Calculations on InGaZnO4 (R3m) with Ta on 11.1% of the Ga sites (1.4×10²¹ cm⁻³) (crystal with Ga and Zn in separate layers, periodic array of neutral dopants, at the undoped r2SCAN lattice, no spin-orbit coupling) with HSE06 on r2SCAN geometries (remark: not checked against measurements) yield a height of the Fermi level above the conduction band bottom in the undoped crystal with the same free-electron density and a uniform neutralising background of 2.001 eV.
With HSE06 on r2SCAN geometries, we obtain for Si3Ge (P-4m2) with Bi on 12.5% of the Ge sites (1.5×10²¹ cm⁻³) (ordered alloy, periodic array of neutral dopants, at the undoped r2SCAN lattice, no spin-orbit coupling) (remark: not checked against measurements) a rigid-band EF − E_CBM of the pure host at equal electron concentration of 0.540 eV and a rigid-band DOS at EF of the host at the same n-type carrier concentration of 6.8e+21 per eV per cm³.
Calculations on GaN (P63mc) at a doping level of 1.2×10²¹ cm⁻³ (2.78% substitution of N by Se) (periodically doped with neutral impurities, r2SCAN cell parameters from before doping, excluding SOC) with TASK on r2SCAN geometries (remark: not checked against measurements) yield a Fermi energy EF above the conduction-band minimum (CBM) of 1.299 eV.
With r2SCAN, we obtain for GaN (P63mc) at a doping level of 1.2×10²¹ cm⁻³ (2.78% substitution of Ga by Sn) (periodically doped with neutral impurities, r2SCAN cell parameters from before doping, excluding SOC) (remark: not checked against measurements) a rigid-band EF − E_CBM of the pure host at equal electron concentration of 1.338 eV and a rigid-band DOS at EF of the host at the same n-type carrier concentration of 2e+21 per eV per cm³.
With LAK on r2SCAN geometries, we obtain for tellurium-doped silicon (Fd-3m) with a substitutional dopant concentration of 7.7×10²⁰ cm⁻³ (1.56 at.%) (periodically doped with neutral impurities, r2SCAN cell parameters from before doping, excluding SOC) (remark: not checked against measurements) a height of the Fermi level above the conduction band bottom in the undoped crystal with the same free-electron density and a uniform neutralising background of 0.341 eV.
Calculations on Ge-site-doped SiGe (F-43m) with 7.3×10²⁰ Sb atoms per cm³ (3.12% of that sublattice) (ordered alloy, periodic dopants in charge state q = 0, undoped lattice parameters from r2SCAN, w/o SOC) with r2SCAN (remark: not checked against measurements) yield a height of the Fermi level above the conduction band bottom in the undoped crystal with the same free-electron density and a uniform neutralising background of 0.234 eV.
Calculations on tantalum-doped β-Ga₂O₃ (C2/m) at a doping level of 9.5×10²⁰ cm⁻³ (2.5% of the gallium sites) (neutral impurity under periodic boundary conditions, site surrounded by 6 O, cell held at the undoped r2SCAN lattice, without spin-orbit coupling) with LAK on r2SCAN geometries (remark: not checked against measurements) yield a Fermi energy EF above the conduction-band minimum (CBM) of 1.062 eV.
Calculations on Ga-site-doped GaAs (F-43m) with 8.1×10²⁰ Sn atoms per cm³ (3.7% of that sublattice) (periodically doped with neutral impurities, r2SCAN cell parameters from before doping, excluding SOC) with TASK on r2SCAN geometries (remark: not checked against measurements) yield a rigid-band EF − E_CBM of the pure host at equal electron concentration of 0.693 eV and a rigid-band DOS at EF of the host at the same n-type carrier concentration of 3.7e+21 per eV per cm³.
With LAK on r2SCAN geometries, we obtain for hydrogen-doped β-Ga₂O₃ (C2/m) at a doping level of 9.5×10²⁰ cm⁻³ (1.67% of the oxygen sites) (uncharged dopants in a regular array, each next to 3 gallium atoms (1 in tetrahedral positions), r2SCAN lattice as before doping, mirror-only site symmetry, SOC ignored) (remark: not checked against measurements; another form is close in energy, and other methods may prefer it; the Fermi level is uncertain) a Fermi energy EF above the conduction-band minimum (CBM) of 0.844 eV.
With TASK on r2SCAN geometries, we obtain for the F-43m phase of GaAs with Te-for-As substitution at 6.25% of the As positions (doping level 1.4×10²¹ cm⁻³) (periodically doped with neutral impurities, r2SCAN cell parameters from before doping, excluding SOC) (remark: not checked against measurements) a rigid-band EF − E_CBM of the pure host at equal electron concentration of 0.816 eV and a rigid-band DOS at EF of the host at the same n-type carrier concentration of 6.2e+21 per eV per cm³.
Calculations on Hf-doped InGaZnO₄ (R3m, 6.25% of Ga sites, 7.7×10²⁰ cm⁻³) (Ga and Zn ordered into separate layers, periodic impurities in the neutral charge state, lattice vectors from r2SCAN before doping, SOC off) with r2SCAN (remark: not checked against measurements) yield a height of the Fermi level above the conduction band bottom in the undoped crystal with the same free-electron density and a uniform neutralising background of 1.003 eV.
With r2SCAN, we obtain for Ge-doped InGaZnO₄ (R3m, 25% of In sites substituted, 3.1×10²¹ cm⁻³) (Ga and Zn ordered into separate layers, periodic impurities in the neutral charge state, lattice vectors from r2SCAN before doping, SOC off) (remark: not checked against measurements) a height of the Fermi level above the conduction band bottom in the undoped crystal with the same free-electron density and a uniform neutralising background of 1.997 eV.
Calculations on 1.3×10²¹ cm⁻³ As-doped SiC (polytype 4H, P63mc, C-site dopant fraction 2.78%) (ordered neutral h-site dopants, 4 Si neighbors, undoped-host lattice (r2SCAN), site sym. 3m, w/o SOC) with TASK on r2SCAN geometries (remark: not checked against measurements; another form is close in energy, and other methods may prefer it) yield a height of the Fermi level above the conduction band bottom in the undoped crystal with the same free-electron density and a uniform neutralising background of 0.433 eV.
With r2SCAN, we obtain for Si-doped InGaZnO₄ (R3m, 25% of Ga sites substituted, 3.1×10²¹ cm⁻³) (Ga and Zn ordered into separate layers, periodic impurities in the neutral charge state, lattice vectors from r2SCAN before doping, SOC off) (remark: not checked against measurements; the Fermi level is uncertain) a Fermi energy EF above the conduction-band minimum (CBM) of 1.885 eV.
With r2SCAN, we obtain for Zr-doped β-Ga₂O₃ (C2/m, 4.17% of Ga sites substituted, 1.6×10²¹ cm⁻³) (neutral dopant in a periodic supercell, site coordinated by 6 O, undoped r2SCAN lattice parameters, Cs site symmetry, without SOC) (remark: not checked against measurements) a Fermi energy EF above the conduction-band minimum (CBM) of 1.311 eV.
With r2SCAN, we obtain for Si-site-doped SiGe (F-43m) with 7.3×10²⁰ Sb atoms per cm³ (3.12% of that sublattice) (ordered alloy, periodic dopants in charge state q = 0, undoped lattice parameters from r2SCAN, w/o SOC) (remark: not checked against measurements) a Fermi energy EF above the conduction-band minimum (CBM) of 0.227 eV.
Calculations on Al-doped InGaZnO₄ (R3m, 25% of Zn sites substituted, 3.1×10²¹ cm⁻³) (Ga and Zn ordered into separate layers, periodic impurities in the neutral charge state, lattice vectors from r2SCAN before doping, SOC off) with LAK on r2SCAN geometries (remark: not checked against measurements) yield a Fermi energy EF above the conduction-band minimum (CBM) of 1.926 eV.
With TASK on r2SCAN geometries, we obtain for Hf-doped β-Ga₂O₃ (C2/m, 4.17% of Ga sites substituted, 1.6×10²¹ cm⁻³) (neutral dopant in a periodic supercell, site coordinated by 6 O, undoped r2SCAN lattice parameters, Cs site symmetry, without SOC) (remark: not checked against measurements) a height of the Fermi level above the conduction band bottom in the undoped crystal with the same free-electron density and a uniform neutralising background of 1.288 eV.
With LAK on r2SCAN geometries, we obtain for In-site-doped InP (F-43m) with 3.1×10²⁰ Sn atoms per cm³ (1.56% of that sublattice) (ordered doping with neutral centers, lattice parameters constrained to undoped r2SCAN+rVV10 values, excluding spin-orbit coupling) (remark: not checked against measurements; the sampled k-points may miss some valleys) a height of the Fermi level above the conduction band bottom in the undoped crystal with the same free-electron density and a uniform neutralising background of 0.728 eV.
With LAK on r2SCAN geometries, we obtain for the F-43m phase of SiGe with Sb-for-Si substitution at 6.25% of the Si positions (doping level 1.5×10²¹ cm⁻³) (ordered alloy, periodic dopants in charge state q = 0, undoped lattice parameters from r2SCAN, w/o SOC) (remark: not checked against measurements; the sampled k-points may miss some valleys) a height of the Fermi level above the conduction band bottom in the undoped crystal with the same free-electron density and a uniform neutralising background of 0.348 eV.
With HSE06 on r2SCAN geometries, we obtain for H-doped SnO₂ (P42/mnm, 1.56% of O sites substituted, 8.6×10²⁰ cm⁻³) (periodically doped with neutral impurities, r2SCAN cell parameters from before doping, excluding SOC) (remark: not checked against measurements) a rigid-band EF − E_CBM of the pure host at equal electron concentration of 1.130 eV and a rigid-band DOS at EF of the host at the same n-type carrier concentration of 1.4e+21 per eV per cm³.
Calculations on Ge (Fd-3m) with As on 0.463% of the Ge sites (2.0×10²⁰ cm⁻³) (periodic array of neutral dopants, at the undoped r2SCAN lattice, no spin-orbit coupling, conduction band edge taken at L) with r2SCAN (remark: not checked against measurements; the sampled k-points may miss some valleys) yield a Fermi energy EF above the conduction-band minimum (CBM) of 0.200 eV.
With r2SCAN, we obtain for Si3Ge (P-4m2) with Te on 12.5% of the Ge sites (1.5×10²¹ cm⁻³) (ordered alloy, periodic array of neutral dopants, at the undoped r2SCAN lattice, no spin-orbit coupling) (remark: not checked against measurements) a rigid-band EF − E_CBM of the pure host at equal electron concentration of 0.718 eV and a rigid-band DOS at EF of the host at the same n-type carrier concentration of 9.8e+21 per eV per cm³.
With LAK on r2SCAN geometries, we obtain for SnO2 (P42/mnm) with Cl on 1.56% of the O sites (8.6×10²⁰ cm⁻³) (periodic array of neutral dopants, at the undoped r2SCAN lattice, site symmetry mm2, no spin-orbit coupling) (remark: not checked against measurements; another form is close in energy, and other methods may prefer it) a rigid-band EF − E_CBM of the pure host at equal electron concentration of 1.074 eV and a rigid-band DOS at EF of the host at the same n-type carrier concentration of 1.5e+21 per eV per cm³.